Simulation summary

crystal  system  theory  electron affinity [eV]
β-lead(II) oxide  isolated sheet, 4L  r2SCAN+rVV10  2.44